Computed values

Q: What does HISS give for cubic TiC (+2% uniaxial deformation along [111], cell otherwise fixed) (remark: without LO-TO splitting)?
A: The highest optical phonon frequency at Γ is 515 cm^-1.

Q: What does r²SCAN give for Zn₂CuNiAg₂Ti₂ (P4̄m2, no. 115)?
A: The density of states N(E) averaged over approximately E_F ± 0.2 eV is 0.649 states/eV per atom.

Task: estimate the r²SCAN result for TiZnO₃ (P1̄, no. 2) (-1% equibiaxial strain in (001)).
Answer: lowest q = 0 optical phonon frequency ν_opt (minus sign if imaginary) 96.47 cm^-1, orientationally averaged electronic relative permittivity ε_r,∞ 3.751 and long-wavelength refractive index n_∞ averaged over polarisation directions 1.937

Task: estimate the HSE result for Li2ScTlS2Se2 (P1) (-2.25% uniaxial strain along [010]).
Answer: d_max from Tl to its first coordination shell 2.639 Å and average transverse strain 0.884 %

Q: What does GGA-PBEsol give for AuAgLa₂ (R3̄m, no. 166)?
A: The density of states N(E) averaged over approximately E_F ± 0.2 eV is 1.078 states/eV per atom, the average band velocity magnitude at E_F is 3.111 10⁵ m/s, the elastic constant C11 is 64.30 GPa, the elastic constant C12 is 37.07 GPa, the elastic constant C13 is 50.38 GPa and the elastic constant C33 is 84.90 GPa.

Q: What does r²SCAN give for ordered TiTa₀.₅Nb₀.₅C₂ (P4mm, no. 99)?
A: The ΔE_f is -0.92 eV/atom.

Task: estimate the r²SCAN result for SnNi₈ (I4/mmm, no. 139) (remark: without LO-TO splitting).
Answer: highest optical phonon frequency at Γ 276 cm^-1

Q: What does r²SCAN give for V2MoFe (Fm-3m) (on the lattice of V2CrFe)?
A: The lowest q = 0 optical phonon frequency ν_opt (minus sign if imaginary) is 276.4 cm^-1.

Task: estimate the r²SCAN result for L10 NiPd (P4/mmm) (remark: doubtful).
Answer: ΔE_f 0.10 eV/atom

Task: estimate the PET-MAD-S 1.6 (machine-learned potential) result for AlIn₂P₂As (P3m1, no. 156).
Answer: atomic volume 24.8 Å³/atom

Task: estimate the WC result for LaCd5 (P6/mmm) (on the lattice of LaAg5).
Answer: density of states N(E) averaged over approximately E_F ± 0.2 eV 0.407 states/eV per atom

Q: What does LDA give for Pb₂Li₂Se₃ (C2/m, no. 12)?
A: The atomic volume is 23.4 Å³/atom.

Q: What does r²SCAN give for Zn₂MgO₃ (Cc, no. 9)?
A: The ΔE_f is -2.03 eV/atom.

Q: What does r²SCAN give for V₂AuCuO₆ (R3, no. 146) (remark: doubtful: it relaxed to a cell whose proportions differ from the given one's by over 8%)?
A: The electron band mass is 2.75 m_e.

Q: What does r²SCAN give for ordered PbGe₀.₂₅Sn₀.₇₅ (Cmm2, no. 35)?
A: The ρ_calc is 7.079 g/cm^3, the mean nearest-neighbour (NN) spacing is 2.806 Å, the a-axis lattice constant is 9.320 Å, the b-axis lattice constant is 9.419 Å, the lattice parameter c is 6.721 Å and the mean bond length between the Pb site and its 4 nearest neighbours is 2.929 Å.

Task: estimate the r2SCAN+rVV10 result for Zn₂FeZr₃ (P4/mmm, no. 123).
Answer: total magnetic moment per atom 0.07 μB/atom

Task: estimate the r²SCAN result for CdCN₂ (I4̄2d, no. 122) (-0.75% equibiaxial strain in (100)) (remark: without LO-TO splitting).
Answer: highest optical phonon frequency at Γ 2078 cm^-1

Q: What does PET-OMat-S (machine-learned potential) give for CdGeP₂ chalcopyrite (-0.5% equibiaxial strain in (001))?
A: The lowest q = 0 optical phonon frequency ν_opt (minus sign if imaginary) is 61.36 cm^-1.

Task: estimate the GGA-PBEsol result for CuAu₂SbSe₄ (I4̄2m, no. 121) (pressure: 0.5 GPa).
Answer: atomic volume 24.7 Å³/atom

Q: What does BLYP give for Al₂Os₂YB (P4/mmm, no. 123)?
A: The atomic volume is 16.7 Å³/atom.

Task: estimate the CHGNet 0.3.0+D3(BJ) (machine-learned potential) result for VSc₃O₄Br₄ (Fmm2, no. 42) (pressure: 3 GPa).
Answer: atomic volume 18.5 Å³/atom

Q: What does LDA (VWN) give for ScTiN (P-6m2)?
A: The computed E_g is 0.00 eV.

Q: What does MACE-MPA-0 (machine-learned potential) give for Ir₃Cd (Imm2, no. 44)?
A: The atomic volume is 15.5 Å³/atom.

Q: What does optB88-vdW give for ordered Ga₀.₂₅Al₀.₇₅As₀.₂₅Sb₀.₇₅ (R3m, no. 160) (remark: doubtful: it includes the strain energy of another functional's geometry)?
A: The ΔE_f is -0.27 eV/atom.